First-principles data

Q: What does r2SCAN+rVV10 give for HCl-dosed β-Si₃N₄(0001) with 6.0 nm⁻² NH₂ and 6.0 nm⁻² NH, at HCl coverage 5.3 nm⁻² (lateral cell area of 1.50 nm²) (remark: from a provisional projection)?
A: The mean H-N ICOHP for added H bonded to 1 N is -8.31 eV and the mean ICOBI per H–N bond, added H with 1 N neighbours is 0.77.